{"compound": "La2YPt9", "space_group": "R-3m, no. 166", "method": "r²SCAN", "states at the Fermi level per eV per atom of its element (La 5d)": 0.51, "states at the Fermi level per eV per atom of its element (La 4f)": 0.079, "states at the Fermi level per eV per atom of its element (Y 4d)": 0.68, "states at the Fermi level per eV per atom of its element (Pt 5d)": 0.70}
{"compound": "BaNi2Ga3", "space_group": "Cmcm, no. 63", "method": "r²SCAN", "states at the Fermi level per eV per atom of its element (Ba 5d)": 0.48, "states at the Fermi level per eV per atom of its element (Ni 3d)": 0.58, "states at the Fermi level per eV per atom of its element (Ga 4s)": 0.020, "states at the Fermi level per eV per atom of its element (Ga 4p)": 0.33}
{"compound": "Cs2UW3O12", "space_group": "P2/m, no. 10", "method": "r²SCAN+U", "states at the Fermi level per eV per atom of its element (U 6d)": 0.011, "states at the Fermi level per eV per atom of its element (U 5f)": 0.40, "states at the Fermi level per eV per atom of its element (W 5d)": 0.23, "states at the Fermi level per eV per atom of its element (O 2p)": 0.015}
{"compound": "LaRuSn2", "space_group": "Cmcm", "method": "r²SCAN", "states at the Fermi level per eV per atom of its element (La 5d)": 0.75, "states at the Fermi level per eV per atom of its element (La 4f)": 0.11, "states at the Fermi level per eV per atom of its element (Ru 4d)": 1.12, "states at the Fermi level per eV per atom of its element (Sn 5s)": 0.053, "states at the Fermi level per eV per atom of its element (Sn 5p)": 0.40}
{"compound": "MnPdCu4", "space_group": "C2/m, no. 12", "method": "r²SCAN", "states at the Fermi level per eV per atom of its element (Mn 3d)": 0.30, "states at the Fermi level per eV per atom of its element (Pd 4d)": 0.18, "states at the Fermi level per eV per atom of its element (Cu 3d)": 0.094}
{"compound": "NiAsSe", "space_group": "P213", "method": "r²SCAN", "states at the Fermi level per eV per atom of its element (Ni 3d)": 0.78, "states at the Fermi level per eV per atom of its element (As 4s)": 0.084, "states at the Fermi level per eV per atom of its element (As 4p)": 0.25, "states at the Fermi level per eV per atom of its element (Se 4p)": 0.39}
{"compound": "La2MgHf", "space_group": "P4/mmm", "method": "r²SCAN", "states at the Fermi level per eV per atom of its element (La 5d)": 0.99, "states at the Fermi level per eV per atom of its element (La 4f)": 0.12, "states at the Fermi level per eV per atom of its element (Hf 5d)": 0.99}
{"compound": "Fe4CuZn5", "space_group": "P4/mmm, no. 123", "method": "r²SCAN", "states at the Fermi level per eV per atom of its element (Fe 3d)": 0.63, "states at the Fermi level per eV per atom of its element (Cu 3d)": 0.073, "states at the Fermi level per eV per atom of its element (Zn 3d)": 0.010}
{"compound": "Au2SiSb", "space_group": "R-3m, no. 166", "method": "r²SCAN", "states at the Fermi level per eV per atom of its element (Au 5d)": 0.10, "states at the Fermi level per eV per atom of its element (Si 3p)": 0.50, "states at the Fermi level per eV per atom of its element (Sb 5s)": 0.027, "states at the Fermi level per eV per atom of its element (Sb 5p)": 0.51}
{"compound": "LaPtGeO", "space_group": "P4/nmm", "method": "r²SCAN", "states at the Fermi level per eV per atom of its element (La 5d)": 0.14, "states at the Fermi level per eV per atom of its element (La 4f)": 0.040, "states at the Fermi level per eV per atom of its element (Pt 5d)": 0.41, "states at the Fermi level per eV per atom of its element (Ge 4s)": 0.009, "states at the Fermi level per eV per atom of its element (Ge 4p)": 0.42, "states at the Fermi level per eV per atom of its element (O 2p)": 0.031}
{"compound": "YSc2Ag", "space_group": "Pnma, no. 62", "method": "r²SCAN", "states at the Fermi level per eV per atom of its element (Y 4d)": 0.68, "states at the Fermi level per eV per atom of its element (Sc 3d)": 0.87, "states at the Fermi level per eV per atom of its element (Ag 4d)": 0.050}
{"compound": "Ca3Au8Sn", "space_group": "R3m, no. 160", "method": "r²SCAN", "states at the Fermi level per eV per atom of its element (Ca 3d)": 0.22, "states at the Fermi level per eV per atom of its element (Au 5d)": 0.067, "states at the Fermi level per eV per atom of its element (Sn 5s)": 0.073, "states at the Fermi level per eV per atom of its element (Sn 5p)": 0.52}
{"compound": "Mg3Rh4Ga", "space_group": "R-3m, no. 166", "method": "r²SCAN", "states at the Fermi level per eV per atom of its element (Rh 4d)": 0.49, "states at the Fermi level per eV per atom of its element (Ga 4s)": 0.045, "states at the Fermi level per eV per atom of its element (Ga 4p)": 0.35}
{"compound": "Fe3PtAl4", "space_group": "Pmmm, no. 47", "method": "r²SCAN", "states at the Fermi level per eV per atom of its element (Fe 3d)": 0.39, "states at the Fermi level per eV per atom of its element (Pt 5d)": 0.14, "states at the Fermi level per eV per atom of its element (Al 3p)": 0.11}
{"compound": "SrCa2Al6", "space_group": "P6/mmm, no. 191", "method": "r²SCAN", "states at the Fermi level per eV per atom of its element (Sr 4d)": 0.64, "states at the Fermi level per eV per atom of its element (Ca 3d)": 0.47, "states at the Fermi level per eV per atom of its element (Al 3p)": 0.35}
{"compound": "CaPdGa3", "space_group": "I4mm, no. 107", "method": "r²SCAN", "states at the Fermi level per eV per atom of its element (Ca 3d)": 0.32, "states at the Fermi level per eV per atom of its element (Pd 4d)": 0.21, "states at the Fermi level per eV per atom of its element (Ga 4s)": 0.058, "states at the Fermi level per eV per atom of its element (Ga 4p)": 0.35}